First-principles data

Formula & System & Theory & Remark & Result \\
\hline
zircon-type hafnium orthosilicate & vacancy on the hafnium sublattice adjacent to the hydrogen interstitial ($\mathrm{V_{Hf}}$–$\mathrm{H_{i}}$), charge -3, C1 symmetry, local vibrational mode: the only one, mainly a stretch of O-H & RPBE at r2SCAN's lattice & - & harmonic vibrational wavenumber 3464 cm-1 \\
an isolated pair of neutral Cr and Nb atoms & lowest electronic state found, classical scattering by the repulsive part of the potential, by centre-of-mass energy & scalar-relativistic CCSD(T) & not checked against measurements; less sure, as one determinant describes the pair poorly & elastic momentum-transfer cross section Q$_{m}$ at 100 eV 3.52 Å²; elastic momentum-transfer cross section Q$_{m}$ at 300 eV 2.33 Å²; elastic momentum-transfer cross section Q$_{m}$ at 1000 eV 1.34 Å²; elastic momentum-transfer cross section Q$_{m}$ at 3000 eV 0.684 Å² \\